Calculated properties

compound; case; method; remark; result
non-crystalline HfO2 with 6.7 OH groups per square nanometre and Ru(EtCp) grafted onto O by reaction of 1,1′-diethylruthenocene with a surface O-H group (EtCpH eliminated); reaction Ru(EtCp)* + H2 → RuH(EtCp)* + H* (with that H on an atom that held the fragment), lateral cell area: 1.19 nm²; optB88-vdW//r²SCAN+rVV10; "not checked against measurements; one patch of a glass that a learned potential made; the adsorbed molecule has a nearly broken bond; the reference surface relaxed to a lower form"; transition-state energy relative to the adsorbed state 0.77 eV
H/Ge(100)-(2×1) at one H per dimer atom; reaction Ge-H* + GeH4 → Ge-GeH3* + H2, lateral cell area: 1.28 nm²; optB88-vdW//r²SCAN+rVV10; "r2SCAN+rVV10 missed its lab check on barriers; other bonds change too"; "transition-state energy relative to the adsorbed state 1.57 eV; transition-state energy referenced to the reactants at infinite separation 1.30 eV"
fully OH-covered 4H-SiC(0001) with one OH on each top Si site; reaction O-H* + Ru(EtCp)2 → O-Ru(EtCp)* + EtCpH (Ru(EtCp)2 = bis(ethylcyclopentadienyl)ruthenium), lateral cell area: 0.98 nm²; rev-vdW-DF2//r²SCAN+rVV10; "r2SCAN+rVV10 missed its lab check on barriers; a higher saddle may lie on the way; crowded by its periodic images; on the hexagonally stacked one of this polytype's two terraces; the saddle covers only part of the step"; "transition-state energy relative to the adsorbed state 2.76 eV; transition-state energy referenced to the reactants at infinite separation 2.06 eV"
Ge monolayer on Si(001)-(2×1), bare except at the reaction site; "reaction BCl* → B* + Cl* (decomposition of an adsorbed fragment; the group's Cl moves to a surface Ge atom that is three or more bonds from its site) bridging neighbouring atoms of two dimers in one row (Ge and Ge), 2.36 nm² slab cell"; rev-vdW-DF2//r²SCAN+rVV10; "r2SCAN+rVV10 missed its lab check on barriers; the surface rearranged as it relaxed"; "ΔE‡ 1.12 eV; barrier for the reverse reaction 0.23 eV"
methylated a-SiO2 representing SiOCH, with surface densities of 2.8 nm⁻² for Si-CH3 and 1.4 nm⁻² for OH; reaction O-H* + Ru(EtCp)(NC4H4) → O-Ru(EtCp)* + pyrrole (Ru(EtCp)(NC4H4) = (ethylcyclopentadienyl)(pyrrolyl)ruthenium), lateral cell area: 1.45 nm²; optB88-vdW//r²SCAN+rVV10; "r2SCAN+rVV10 missed its lab check on barriers; one patch of a glass that a learned potential made; the slab may have a lower form"; "transition-state energy relative to the adsorbed state 1.10 eV; transition-state energy referenced to the reactants at infinite separation -0.17 eV"
a-Al2O3; reaction Al-O + CH3OH → Al-OCH3 + H-O of one molecule with one Al-O bond, attack at the Al of one AlO5 unit, on a typical 1.91 Å bond whose leaving O is shared by 4 Al at 91°, 92° and 156° to it; r²SCAN+rVV10; "barely checked against measurements; a learned potential made the glass; other bonds change too; probably about 0.2 eV too low, to judge by coupled cluster on molecules; the search is unsure in glasses with a metal; the attacked bond doesn't fully break"; E_TS − E(lowest state of the molecule beside the bond) 1.54 eV
bare (0001) face of ruthenium; "reaction triazole → C2H2N3* + H* (by C-H scission; triazole = 1,2,4-triazole), lateral cell area: 1.01 nm²"; rev-vdW-DF2//r²SCAN+rVV10; r2SCAN+rVV10 missed its lab check on barriers; "transition-state energy relative to the adsorbed state 0.25 eV; transition-state energy referenced to the reactants at infinite separation -1.04 eV"
otherwise clean GaN(11-20); "reaction H2(g) + Cl* → H* + HCl(g) (exchange with a surface group; the molecule's H atom bonds to the surface group's Cl atom, and the rest of the molecule stays on the surface) at a surface Ga atom, a neighbouring N bears H, 1.14 nm² cell"; r²SCAN+rVV10; "not checked against measurements; the saddle covers only part of the step"; "forward reaction barrier from the adsorbed state 1.28 eV; apparent barrier referenced to separated reactants 1.08 eV; reverse barrier height with respect to an intermediate 0.87 eV; effective energy barrier including the desorption step (largest climb from any state to any later state) 1.40 eV"
Si(111) whose top-layer Si atoms each carry one H; "etch step (*Si)SiF3 + HF(g) + H2O(g) → *SiH + H2O(g) + SiF4(g) (HF breaking the last Si-Si back bond, with H2O as the proton's relay; once the site has reacted with 2 HF), lateral cell area of 1.15 nm²"; r²SCAN+rVV10; "this method missed its lab check on barriers; a lower path may exist"; "intrinsic barrier from the adsorbed state 1.19 eV; energy of the TS referenced to the separated reactants 0.38 eV; backward barrier from the adsorbed product state 1.91 eV; overall activation barrier including product desorption (maximum energy increase from any state to a subsequent one) 1.19 eV"
hydroxylated monoclinic ZrO2(-111), with 4.5 bridging OH per nm², carrying the product of O-H* + MoO2Cl2 → O-MoO2Cl* + HCl; reaction MoO2Cl* + H2 → (MoO2Cl·H2)* (with its H-H bond parted), 1.33 nm² cell; optB88-vdW//r²SCAN+rVV10; "not checked against measurements; the precursor's own reaction is doubtful"; "transition-state energy relative to the adsorbed state 1.92 eV; transition-state energy referenced to the reactants at infinite separation 1.74 eV"
clean (10-10) face of GaN in which one aluminum atom occupies the nearest like surface site sharing no bond with the reaction site; "reaction NH3(g) → NH2* + H* (dissociative adsorption; NH2 goes to the Ga atom and H to the N atom) at two bonded surface atoms (bare Ga and bare N), 1.32 nm² slab cell"; HSE06-D3(BJ)//r²SCAN+rVV10; "r2SCAN+rVV10 missed its lab check on barriers; a higher saddle may lie on the way; the adsorbed state is at another site"; forward reaction barrier from the adsorbed state 1.20 eV
bare TiN(100); "reaction Si(nPr)(OMe)3 → C6H15O3Si* + H* (by C-H scission, with the H going to the surface's N; Si(nPr)(OMe)3 = trimethoxy(propyl)silane), 1.16 nm² cell"; r²SCAN+rVV10; "this method missed its lab check on barriers; crowded by its periodic images"; "transition-state energy relative to the adsorbed state 1.45 eV; transition-state energy referenced to the reactants at infinite separation -0.86 eV"
bare anatase TiO2(101); etch step PF3(g) → F (on 1 Ti) + PF2 (on 1 O and 1 Ti) (PF3 breaking its P-F bond), 1.16 nm² cell; HSE06-D3(BJ)//r²SCAN+rVV10; not checked against measurements; "ΔE‡ relative to the adsorbed reactants 0.79 eV; ΔE‡ measured from the separated reactants 0.28 eV; reverse activation barrier 1.44 eV; overall barrier height (largest energy of any state relative to any preceding state) 0.79 eV"
clean InAs(001)-β2(2×4); reaction 2 As (top layer) → As2(g) + a dimer vacancy (desorption of a group V dimer) at the two atoms of one dimer (bare As and bare As), top-layer dimer, 2.96 nm² cell; RPBE//r²SCAN+rVV10; "not checked against measurements; for the first to leave a perfect terrace; no saddle was found"; ΔE‡ 1.95 eV
clean c(4×4)α-reconstructed GaAs(001) surface; "reaction Al(CH3)3(g) → Al(CH3)2* + CH3* (dissociative adsorption; Al(CH3)2 goes to the As atom and CH3 to the Ga atom) at the two atoms of one dimer (bare Ga and bare As), site: central dimer of a block, cell area: 1.28 nm²"; HSE06-D3(BJ)//r²SCAN+rVV10; r2SCAN+rVV10 missed its lab check on barriers; "forward reaction barrier from the adsorbed state 0.02 eV; apparent barrier referenced to separated reactants -1.09 eV; barrier for the reverse reaction 0.39 eV; energetic span δE, max(E_j − E_i) with state j after state i 0.02 eV"
β-Si3N4(0001) with surface group densities of 6.0 nm⁻² for NH2 and 6.0 nm⁻² for NH; etch step (*N)2(*NH)Si(CH3) + HF(g) → (*N)2SiF(CH3)···*NH2 (HF adding across the Si-N back bond (to *NH)), periodic slab with a lateral area of 1.50 nm²; HSE06-D3(BJ)//r²SCAN+rVV10 with a ωB97M-V cluster correction; "r2SCAN+rVV10 missed its lab check on barriers; a higher saddle may lie on the way"; "ΔE‡ relative to the adsorbed reactants 1.49 eV; ΔE‡ measured from the separated reactants 0.76 eV; reverse activation barrier 0.19 eV"